Simulation summary

crystal; symmetry; case; method; remark; calculated band gap [eV]
monoclinic HfTeSe4; P2/m; atomically thin sheet, 4 layers; HSE06+D3(BJ); -; 1.30
monoclinic Mg2AgInS4 (magnesium silver indium sulfide); Cm; (010) facet, 6.1 Å film; AM05; -; 1.14
monoclinic HgGa2Se2 (mercury gallium selenide); C2/m; (010) facet, 3.7 Å film; GGA-PBEsol; -; 1.27
tetragonal ZrAu2 intermetallic; I4/mmm; (100) facet, 8.9 Å film; HISS; -; 0.00
tetragonal La5NS4; I4/mmm; -; HISS; -; 0.00
monoclinic trivanadium tetrasulfide; C2/m; (110) facet, 15.3 Å film; r²SCAN; "not the ground state; doubtful"; 0.00
CaPtP; Pmc21; (110) surface, 7.7 Å film; HISS; -; 0.37
calcium hexafluorotitanate; -; film with its surfaces parallel to the (001) planes, about 8 Å thick, with H for the outermost F; HSE; -; 4.51